DFT results

Q: What does r2SCAN+U give for hexagonal CuFeRh2O5 [P-6m2]?
A: The energy gain ΔE of the spin-spiral (SS) state vs. the lowest collinear state is 18.2 meV per magnetic atom, the magnitude of the spin-spiral wave vector q is 756 ° per nm, the spin-spiral period is 5 Å and the angular deviation δθ from collinearity for the nearest twisted spin pair in the magnetic spiral is 60 degrees.

Task: estimate the r²SCAN result for Ba2MgIrO6 [P63mc].
Answer: energy gain ΔE of the spin-spiral (SS) state vs. the lowest collinear state 0.7 meV per magnetic atom

Task: estimate the r2SCAN+U result for orthorhombic WMoO4 [Cmmm].
Answer: energy gain ΔE of the spin-spiral (SS) state vs. the lowest collinear state 0.0 meV per magnetic atom, magnitude of the spin-spiral wave vector q 0 ° per nm, angular deviation δθ from collinearity for the nearest twisted spin pair in the magnetic spiral 0.00 degrees and fraction of the spin-twist energy cost canceled by competing exchange interactions 75 %

Q: What does r²SCAN give for CuAl2-type FeGe2?
A: The energy gain ΔE of the spin-spiral (SS) state vs. the lowest collinear state is 0.0 meV per magnetic atom, the magnitude of the spin-spiral wave vector q is 0 ° per nm, the angular deviation δθ from collinearity for the nearest twisted spin pair in the magnetic spiral is 0.00 degrees and the fraction of the spin-twist energy cost canceled by competing exchange interactions is 65 %.

Task: estimate the r²SCAN result for rhombohedral Ba2ZnIrO6 [R-3m].
Answer: energy gain ΔE of the spin-spiral (SS) state vs. the lowest collinear state 2.2 meV per magnetic atom, magnitude of the spin-spiral wave vector q 221 ° per nm, spin-spiral period 16 Å and angular deviation δθ from collinearity for the nearest twisted spin pair in the magnetic spiral 64 degrees

Q: What does r²SCAN give for MnAl9Si2 [P-3m1]?
A: The energy gain ΔE of the spin-spiral (SS) state vs. the lowest collinear state is 0.0 meV per magnetic atom, the magnitude of the spin-spiral wave vector q is 0 ° per nm and the angular deviation δθ from collinearity for the nearest twisted spin pair in the magnetic spiral is 0.00 degrees.

Q: What does r2SCAN+U give for tetragonal MgV2O3 [I4/mmm]?
A: The energy gain ΔE of the spin-spiral (SS) state vs. the lowest collinear state is 15.2 meV per magnetic atom, the magnitude of the spin-spiral wave vector q is 850 ° per nm, the spin-spiral period is 4 Å and the angular deviation δθ from collinearity for the nearest twisted spin pair in the magnetic spiral is 90 degrees.

Q: What does r2SCAN+U give for hexagonal Ba3MnAsF5 [P6_3mc]?
A: The energy gain ΔE of the spin-spiral (SS) state vs. the lowest collinear state is 4.0 meV per magnetic atom, the magnitude of the spin-spiral wave vector q is 545 ° per nm, the spin-spiral period is 7 Å and the angular deviation δθ from collinearity for the nearest twisted spin pair in the magnetic spiral is 60 degrees.

Task: estimate the r2SCAN+U result for bixbyite Ti2O3 [Ia-3].
Answer: energy gain ΔE of the spin-spiral (SS) state vs. the lowest collinear state 0.0 meV per magnetic atom, magnitude of the spin-spiral wave vector q 0 ° per nm and angular deviation δθ from collinearity for the nearest twisted spin pair in the magnetic spiral 0.00 degrees

Q: What does r2SCAN+rVV10 give for 2H-NbSe2 [P63/mmc]?
A: The energy gain ΔE of the spin-spiral (SS) state vs. the lowest collinear state is 0.0 meV per magnetic atom, the angular deviation δθ from collinearity for the nearest twisted spin pair in the magnetic spiral is 0.00 degrees and the magnitude of the spin-spiral wave vector q is 0 ° per nm.

Task: estimate the r2SCAN+U result for rhombohedral Cu2FeAlO4 [R-3m].
Answer: energy gain ΔE of the spin-spiral (SS) state vs. the lowest collinear state 0.4 meV per magnetic atom

Q: What does r²SCAN give for monoclinic Y4Mn3Co3Al2 [C2/m]?
A: The energy gain ΔE of the spin-spiral (SS) state vs. the lowest collinear state is 0.0 meV per magnetic atom, the magnitude of the spin-spiral wave vector q is 0 ° per nm, the angular deviation δθ from collinearity for the nearest twisted spin pair in the magnetic spiral is 0.00 degrees and the fraction of the spin-twist energy cost canceled by competing exchange interactions is 5 %.

Q: What does r2SCAN+U give for VO2(M1) [P21/c]?
A: The energy gain ΔE of the spin-spiral (SS) state vs. the lowest collinear state is 0.0 meV per magnetic atom, the magnitude of the spin-spiral wave vector q is 0 ° per nm, the angular deviation δθ from collinearity for the nearest twisted spin pair in the magnetic spiral is 0.00 degrees and the fraction of the spin-twist energy cost canceled by competing exchange interactions is 10 %.

Q: What does r²SCAN give for Mg3VO4 [R-3m]?
A: The energy gain ΔE of the spin-spiral (SS) state vs. the lowest collinear state is 2.8 meV per magnetic atom, the magnitude of the spin-spiral wave vector q is 404 ° per nm, the spin-spiral period is 9 Å and the angular deviation δθ from collinearity for the nearest twisted spin pair in the magnetic spiral is 60 degrees.

Q: What does r2SCAN+U give for tetragonal GaMoO4 [I4_1md]?
A: The energy gain ΔE of the spin-spiral (SS) state vs. the lowest collinear state is 0.0 meV per magnetic atom, the fraction of the spin-twist energy cost canceled by competing exchange interactions is 60 %, the angular deviation δθ from collinearity for the nearest twisted spin pair in the magnetic spiral is 0.00 degrees and the magnitude of the spin-spiral wave vector q is 0 ° per nm.

Task: estimate the r2SCAN+rVV10 result for trigonal Y2PtGeRu2O12 [P312].
Answer: energy gain ΔE of the spin-spiral (SS) state vs. the lowest collinear state 1.5 meV per magnetic atom, magnitude of the spin-spiral wave vector q 477 ° per nm, spin-spiral period 8 Å and angular deviation δθ from collinearity for the nearest twisted spin pair in the magnetic spiral 34 degrees